{"formula": "alpha-GeS", "case": "P = 2 GPa", "xc": "DFT-r2SCAN", "remark": "doubtful", "enthalpy relative to the rock-salt phase [meV per atom]": -94.43}